[r2SCAN+U] orthorhombic LaMoO3 [Pnma, No. 62]: largest atomic moment = 1.67 μB, magnetisation = 0.00 T, lead of parallel spins over the best other order = -89 meV per magnetic atom
[r2SCAN] trigonal Sc2VN3 [P-3m1, No. 164]: largest atomic moment = 1.21 μB, magnetisation = 0.00 T, size of the spin polarisation at Fermi level = 0.00 %, lead of parallel spins over the best other order = -106.4 meV per magnetic atom